Within DFT-r2SCAN, OsSm₃ (Pnma) is found to have a mass density of 9.41 g/cc, an energy relative to competing phases of -10 meV/atom and a DOS at EF of 0.74 per eV per atom.
ScSbO4 (I41md) was studied in DFT-r2SCAN, where its mass density equals 5.39 g/cc, its energy relative to competing phases equals 25 meV/atom and its energy of cohesion equals 5.52 eV atom⁻¹.
Within DFT-r2SCAN, magnesium acetylide (P6̄m2) is found to have a mass density of 2.00 g/cc, an energy relative to competing phases of 772 meV/atom and an energy of cohesion of 4.87 eV atom⁻¹. In experiments on MgC2 (tetragonal, ThC2 type), the density is 2.07 g/cm³ (X-ray).
Sc2Zr8Ir9AuSb10 (Cm) was studied in r2SCAN+rVV10, where its mass density equals 10.42 g/cc and its energy of cohesion equals 6.27 eV atom⁻¹.
Be₈GeSi₂As₂Se₇ (Pmm2) was studied in DFT-r2SCAN, where its mass density equals 4.16 g/cc, its energy relative to competing phases equals 24 meV/atom and its energy of cohesion equals 4.04 eV atom⁻¹.
Within DFT-r2SCAN, HfSnS3 (R-3) is found to have a mass density of 5.09 g/cc, an energy relative to competing phases of 92 meV/atom and an energy of cohesion of 4.90 eV atom⁻¹. Measurements on HfSnS3 (orthorhombic, Pnma) find a density of 5.578 g/cm³ (calculated from X-ray cell).
Ga₄SbSi₃P₃N₁₂ (P4̄3n) was studied in DFT-r2SCAN, where its mass density equals 4.27 g/cc, its energy relative to competing phases equals -21 meV/atom and its energy of cohesion equals 4.99 eV atom⁻¹.
Within DFT-r2SCAN, Cr₂AlGa₂La₃O₁₂ (P1) is found to have a mass density of 6.50 g/cc, an energy relative to competing phases of 102 meV/atom and an energy of cohesion of 6.02 eV atom⁻¹.